With DFT-LDA, we obtain for orthorhombic WMo3Te8 in #44 (+1.5% uniaxial deformation along [001]) (remark: doubtful) an electron effective mass of 0.58 electron masses. Calculations on Hf6AlSiC4 in P-6m2 with DFT (PBEsol) yield a formation energy of -0.91 eV per atom. With PBE+D3(BJ), we obtain for orthorhombic TaMo3S8 in #25 (-0.8% uniaxial deformation along [001]) a density of states within about 0.4 eV of the Fermi level of 0.231 states/eV per atom, an energy relative to the unstrained cell of 0.835 meV/atom and a uniaxial stress, positive in tension of -1.744 GPa. Calculations on cubic YGa3 in #221 (in the ScGa3 lattice) with r2SCAN meta-GGA (remark: doubtful) yield a lowest optical phonon at the zone centre (negative if imaginary) of 97.44 cm⁻¹. Calculations on trigonal RuRhCo8 in #156 (-1% uniaxial deformation along [11-20]) with DFT (PBE) yield a mean transverse strain of 0.281 %. Calculations on trigonal InGaSb2 in #156 with DFT (PBE) yield a volume of 33.3 Å³ per atom. With DFT (PBEsol), we obtain for GaAlPAs in Pmm2 (-2.4% uniaxial strain along [010]) (remark: doubtful) a static dielectric constant of 12.4. Calculations on rhombohedral KNaF2 in #166 (sheared by +6.75% between the [11-20] and [0001] axes) with r2SCAN meta-GGA yield an energy relative to the unstrained cell of 7.130 meV/atom and a shear stress of 2.219 GPa.